First-principles data

Task: estimate the DFT-r2SCAN result for BaZnOTe (R3m, #160).
Answer: heat of formation -1.84 eV atom⁻¹

Q: What does DFT-r2SCAN give for YCu4Si2 (Cmmm, #65)?
A: The phonon-limited electrical resistivity at 300 K in the lowest-resistivity direction is 7.52 μΩ·cm.

Q: What does HSE06+D3 give for ilmenite-type calcium stannate?
A: The calculated lowest direct bandgap is 5.31 eV, the ρ is 5.28 g/cm3 and the E_compound − E_competing phases is 23 meV per atom.
As measured, CaSnO3 (perovskite type, Pnma) has a density of 5.572 g/cm³ (X-ray cell volume).

Q: What does r2SCAN, with independent particles give for Ho2Tm2Co3 (R-3m, #166)?
A: The film extinction coefficient at 193 nm is 2.09, the film refractive index at 193 nm is 1.36 and the thickness for OD 3 at 193 nm is 53 nm.